Calculated properties

Q: What does GGA-PBEsol give for BaSrTi2O6 [Fm-3m] (remark: doubtful: it includes the strain energy of another functional's geometry)?
A: The enthalpy of mixing ΔH_mix from the I4/mcm end members SrTiO₃ and BaTiO₃ is 8.428 meV/atom.

Task: estimate the r2SCAN meta-GGA result for the (010) surface plane of monoclinic SnGe₂N₄ [P2₁/m] (slab thickness = 4.8 Å).
Answer: theoretical smallest direct gap 0.330 eV

Task: estimate the PBEsol+D3(BJ) result for In substituting for Ca in SrCaF4 [R-3m] (under -1.5% of biaxial strain in the (0001) plane ({111} on the underlying cubic axes), 1 in 4).
Answer: theoretical largest gap near EF 3.742 eV and theoretical gap between the highest occupied and lowest unoccupied levels 0.123 eV

Q: What does GGA-PBE give for the (110) surface plane of L10 NiPt (slab thickness = 3.8 Å)?
A: The E_vac − EF is 5.39 eV.